{"compound": "CsFeO2", "space_group": "I-42d", "system": "double counting: following, kelvin: 1200", "method": "PBEsol+DMFT at 1200 K, paramagnetic", "gap in the paramagnetic DMFT spectral function [eV]": 3.8, "largest long-time local moment (z component, paramagnetic DMFT) [μ_B]": 4.6, "maximum instantaneous local moment along a single axis (DMFT) [μ_B]": 4.67}
{"compound": "NaIn5Se4S4", "space_group": "F-43m", "method": "r2SCAN+rVV10", "heat of formation [eV/atom]": -0.74}
{"compound": "Li5Ge", "space_group": "P-3m1", "method": "derived from the RPA on formation and cohesion (on PBEsol's orbitals)", "ΔE_f per Li atom (RPA) [eV]": -0.30}
{"compound": "Hf2OsRhP2", "space_group": "P21/m", "method": "r2SCAN", "atomic volume [Å^3/atom]": 15.0}
{"compound": "OH2Br2", "space_group": "P21", "method": "optB86b-vdW", "calculated band-gap energy [eV]": 1.83}
{"compound": "Ni2Fe2SiP", "space_group": "P21/m", "system": "double counting: fixed, kelvin: 600", "method": "PBEsol+DMFT at 600 K with a fixed double counting", "magnetic-ion PDOS normalized to the total DOS at the poorer DMFT gap edge (0 when the gap is absent or determined by a wide band) [%]": 0.0}
{"compound": "MnCoS2", "space_group": "Pna21", "method": "HSE06", "calculated smallest direct band-gap energy E_g,dir [eV]": 2.33}
{"compound": "NbSm6Na9O16", "space_group": "P-42m", "method": "HSE06", "atomic volume [Å^3/atom]": 14.0}
{"compound": "FeRb2F6", "space_group": "I4/mmm", "method": "PBE", "atomic volume [Å^3/atom]": 18.6}
{"compound": "CsTlSe2", "space_group": "I4/mcm", "method": "HSE06", "calculated band-gap energy [eV]": 1.86}
{"compound": "cesium chromium triiodide (CsCrI3)", "space_group": "C2/c", "method": "PBE", "magnetization M [μB/atom]": 0.00}
{"compound": "KY2CuS4", "space_group": "C2/m", "method": "r2SCAN", "calculated band-gap energy [eV]": 0.00}